Within r2SCAN+rVV10, a surface O atom (bonded to Si, and to Zr of the adsorbate; 0.4 Å below the adsorbate-free surface's top heavy atom) beside the adsorbed product of the step O-Zr(C5H5)(NMe2)2* + H2O → O-Zr(C5H5)(NMe2)(OH)* + HNMe2 (earlier: ZrCp(NMe2)3 binds at O-H and loses NMe2 as HNMe2) on α-cristobalite SiO2(101) with 4.9 single silanols per nm² (coverage 0.61 per nm²) (remark: the product may have lower forms) is found to have a bond length O-Si of 1.60 Å and a bond length O-Zr (to the adsorbate) of 2.00 Å.